Computed values

formula	space group	theory	remark	magnetic moment per atom [μB per atom]
Ni2Sb3V	Cmcm, no. 63	r²SCAN+rVV10	-	0.00
Pb3IF5	P21/m	PBE	-	0.00
GePbSe4Tl2	I-42m, no. 121	r2SCAN	-	0.00
FeLu2Na2O5	C2/m, no. 12	r²SCAN+U	-	0.00
CrF6Sn	P-1, no. 2	r2SCAN	-	0.50
Cl4Cs2Pd	P4/mmm, no. 123	HSEsol	-	0.00
INiO6Rb	P312, no. 149	r²SCAN+rVV10	-	0.00
Ca2O6SrW	Pc, no. 7	r2SCAN	-	0.00
AlCoO3	R3c, no. 161	r2SCAN	-	0.00
BaLi2Rh2	I4/mmm, no. 139	r2SCAN	-	0.23
KLiZrF6	Cmcm	r2SCAN	-	0.00
zircon-type AsO4Y	-	PBE	-	0.00
Na5MnS4	P-42m	r2SCAN	-	0.40
NaPtSb	P2_13, no. 198	r2SCAN	-	0.00
NiSO4·4H2O	P1, no. 1	r²SCAN+rVV10	the magnetic order is undecided	0.11
AgO3Pb	Im-3, no. 204	r2SCAN	-	0.00